Q: What does HSE06 give for Sr₂Ba₃Ge₂N₆ (C2/c)?
A: The calculated direct band gap is 2.55 eV, the crystal density is 5.58 g cm⁻³ and the decomposition energy (negative if stable) is 27 meV atom⁻¹.

Q: What does HSE06 give for CdBa₁₁Te₄O₂₄ (I4₁/a)?
A: The calculated direct band gap is 4.66 eV.